Computed values

With GAM, we obtain for HfTiSnSe2S4 (space group Cm) (remark: doubtful: it includes the strain energy of another functional's geometry) an E_form of -0.66 eV/atom.